crystal	case	functional	remark	F IAO charge (ground state) [e]
orthorhombic Hf0.5Zr0.5O2(100) on amorphous SiO2	added F atom (bonded to 1 Zr at 2.08 Å and 1 Hf at 2.09 Å with an angle of 113°; 0.3 Å into the orthorhombic Hf0.5Zr0.5O2 from the interface) at an O vacancy with added 2 F (charge +2; 0.3 Å into the orthorhombic Hf0.5Zr0.5O2 from the interface) in a stack	HSE	one small model of the interface; the alloy is an ordered stand-in; the defect has rebonded away from its first site	-0.47